baddeleyite-type HfO2, Ag on the Hf site, charge +2, spin 1/2, about C1 symmetry, nucleus: O with 3 Hf at 2.15 to 2.21 Å, with the most spin by r2SCAN on HSE06 geometries (remark: in a test radical the isotropic part was over 25% off the all-electron value) => isotropic hyperfine interaction with the oxygen-17 nucleus -86.1 MHz, ¹⁷O anisotropic hfi parameter (A∥ − a)/2 -106 MHz
reaction HiPr-amd* → iPr-amd* + H* on Al/Cu-terminated θ-CuAl2(101), HiPr-amd: N,N'-diisopropylacetamidine, iPr-amd: N,N'-diisopropylacetamidinate by harmonic transition-state theory on RPBE//rev-vdW-DF2 => log10 of the forward rate constant in s⁻¹ at 200 °C 3.7, log10 of the forward rate constant in s⁻¹ at 300 °C 5.3, log10 of the forward rate constant in s⁻¹ at 400 °C 6.4, 300 °C reverse rate constant per site at unit coverages, log10(k/s⁻¹) 4.2, base-10 logarithm of the reactive sticking coefficient at 300 °C -12.6
CO* → C* + O* on Hf/N-terminated HfN(100) by harmonic transition-state theory on optB88-vdW//rev-vdW-DF2 (remark: the same calculation in rev-vdW-DF2 missed its lab check on barriers; the barrier may be too low, as DFT didn't follow the whole path) => log10 of the forward rate constant in s⁻¹ at 200 °C 2.9, log10 of the forward rate constant in s⁻¹ at 300 °C 4.3, log10 of the forward rate constant in s⁻¹ at 400 °C 5.4, 300 °C reverse rate constant per site at unit coverages, log10(k/s⁻¹) 2.7, base-10 logarithm of the reactive sticking coefficient at 300 °C -0.8
V_N+H near the h-BN/1L-MoS2 interface, 1.8 Å into the h-BN from interface 1 by HISS (remark: one site in one model; includes a wider rearrangement of the stack; its depth differs with its charge; the same calculation in HSE06 missed its lab check) => ε(+2/0) − E_VBM (monolayer MoS2) 1.10 eV